Q: What does HSE give for As in an interstitial position (Asᵢ) in baddeleyite-type hafnium(IV) oxide?
A: The distance between As and its nearest neighbor O in the +5 charge state is 1.74 Å, the distance between As and its nearest neighbor O in the +3 charge state is 1.72 Å, the distance between As and its nearest neighbor O in the +1 charge state is 2.06 Å, the distance between As and its nearest neighbor O in the -1 charge state is 1.91 Å and the distance between As and its nearest neighbor Hf in the -3 charge state is 2.50 Å.

Q: What does r²SCAN give for As in an interstitial position (Asᵢ) in ferroelectric lithium metatantalate?
A: The distance between As and its nearest neighbor O in the +5 charge state is 1.84 Å, the distance between As and its nearest neighbor O in the -1 charge state is 2.00 Å and the distance between As and its nearest neighbor Li in the -3 charge state is 2.28 Å.

Q: What does HSE give for Al-site As (As_Al) in magnesium aluminium oxide spinel in Fd3̄m, no. 227?
A: The distance between As and its nearest neighbor O in the -4 charge state is 2.12 Å and the off-centre displacement of the As atom at charge -4 is 0.84 Å.

Q: What does HSE give for Ta-site As (As_Ta) in B-ditantalum pentoxide?
A: The distance between As and its nearest neighbor O in the +2 charge state is 1.71 Å, the off-centre displacement of the As atom at charge +2 is 0.19 Å, the distance between As and its nearest neighbor O in the +1 charge state is 1.81 Å, the off-centre displacement of the As atom at charge +1 is 0.24 Å, the distance between As and its nearest neighbor O in the 0 charge state is 1.76 Å and the off-centre displacement of the As atom at charge 0 is 0.13 Å.

Task: estimate the HSE result for interstitial As in Cu2O in Pn-3m (remark: this charge state isn't settled).
Answer: distance between As and its nearest neighbor O in the +1 charge state 1.80 Å and distance between As and its nearest neighbor O in the -1 charge state 1.84 Å

Task: estimate the HSE result for Be-site As (As_Be) in wurtzite beryllium monoxide.
Answer: distance between As and its nearest neighbor O in the +3 charge state 1.68 Å, off-centre displacement of the As atom at charge +3 0.03 Å, distance between As and its nearest neighbor O in the +1 charge state 1.86 Å, off-centre displacement of the As atom at charge +1 0.12 Å, distance between As and its nearest neighbor O in the 0 charge state 1.95 Å and off-centre displacement of the As atom at charge 0 0.32 Å

Q: What does HSE give for O-site As (As_O) in tetragonal lead(II) titanate in P4mm, no. 99 (at the 1b Wyckoff position with 1 Ti nearest neighbours, average distance 1.76 Å)?
A: The distance between As and its nearest neighbor O in the +5 charge state is 1.74 Å, the off-centre displacement of the As atom at charge +5 is 1.88 Å, the distance between As and its nearest neighbor O in the +3 charge state is 1.82 Å, the off-centre displacement of the As atom at charge +3 is 1.16 Å, the distance between As and its nearest neighbor Ti in the -1 charge state is 2.33 Å and the off-centre displacement of the As atom at charge -1 is 0.10 Å.

Task: estimate the r²SCAN result for As on Hf's site in HfSiO4 in I41/amd.
Answer: distance between As and its nearest neighbor O in the +1 charge state 1.91 Å, off-centre displacement of the As atom at charge +1 0.28 Å, distance between As and its nearest neighbor O in the 0 charge state 1.93 Å, off-centre displacement of the As atom at charge 0 0.33 Å, distance between As and its nearest neighbor O in the -2 charge state 2.16 Å and off-centre displacement of the As atom at charge -2 0.01 Å

Task: estimate the DD-RSH-CAM result for As in an interstitial position (Asᵢ) in YAG (yttrium aluminium garnet) (remark: this charge state isn't settled).
Answer: distance between As and its nearest neighbor O in the +5 charge state 1.74 Å, distance between As and its nearest neighbor O in the +3 charge state 1.70 Å, distance between As and its nearest neighbor O in the +1 charge state 1.81 Å and distance between As and its nearest neighbor O in the -1 charge state 1.83 Å

Task: estimate the HSE result for As in an interstitial position (Asᵢ) in rutile tin(IV) oxide in P4₂/mnm, no. 136.
Answer: distance between As and its nearest neighbor O in the +5 charge state 1.77 Å

Task: estimate the r²SCAN result for Si-site As (As_Si) in α-quartz silicon(IV) oxide.
Answer: distance between As and its nearest neighbor O in the -1 charge state 1.81 Å and off-centre displacement of the As atom at charge -1 0.45 Å

Task: estimate the HSE result for Ti-site As (As_Ti) in cubic perovskite strontium titanium trioxide (remark: this charge state isn't settled).
Answer: distance between As and its nearest neighbor O in the +1 charge state 1.85 Å, off-centre displacement of the As atom at charge +1 0.00 Å, distance between As and its nearest neighbor O in the -1 charge state 1.84 Å and off-centre displacement of the As atom at charge -1 0.25 Å

Task: estimate the HSE result for As on W's site in WO3 in P21/c (remark: this charge state isn't settled).
Answer: distance between As and its nearest neighbor O in the -2 charge state 1.70 Å and off-centre displacement of the As atom at charge -2 0.07 Å

Task: estimate the DD-RSH-CAM result for As in an interstitial position (Asᵢ) in β-gallium sesquioxide.
Answer: distance between As and its nearest neighbor O in the +5 charge state 1.80 Å, distance between As and its nearest neighbor O in the +3 charge state 1.69 Å, distance between As and its nearest neighbor O in the +1 charge state 1.96 Å and distance between As and its nearest neighbor O in the -1 charge state 1.69 Å

Task: estimate the HSE result for O-site As (As_O) in IGZO in R3m, no. 160 (substitutional site 3a, first coordination shell 1 × Ga and 3 × Zn, average site-to-neighbour distance 1.98 Å) (remark: this charge state isn't settled).
Answer: distance between As and its nearest neighbor O in the +5 charge state 1.80 Å, off-centre displacement of the As atom at charge +5 1.75 Å, distance between As and its nearest neighbor Zn in the 0 charge state 2.31 Å, off-centre displacement of the As atom at charge 0 0.23 Å, distance between As and its nearest neighbor Zn in the -1 charge state 2.27 Å and off-centre displacement of the As atom at charge -1 0.25 Å

Task: estimate the r²SCAN result for interstitial As in Dy2O3 in Ia-3.
Answer: distance between As and its nearest neighbor O in the +5 charge state 1.87 Å, distance between As and its nearest neighbor O in the +3 charge state 1.81 Å, distance between As and its nearest neighbor O in the -1 charge state 1.98 Å and distance between As and its nearest neighbor Dy in the -3 charge state 2.52 Å